fluorine-terminated m-HfO₂(001) with a bridging F density of 7.6 nm⁻², surface Hf atom (bonded to 4 O and 2 F, and to F of the adsorbate; 0.8 Å below the adsorbate-free surface's top heavy atom) beside reacted NF3 (split into NO (with O from the slab, with no bond to the surface) and 3 × F (on Hf)), θ = 0.95 nm⁻² | HSE06 ΔSCF on r2SCAN+rVV10 geometries (remark: its lab check passed, but had no case like this; one of several forms of this termination; the surface is metastable, as it has a lower form; other products may be lower; less sure for a transition metal in a compound) | ΔE_B(Hf 4f7/2) relative to the substrate line 0.05 eV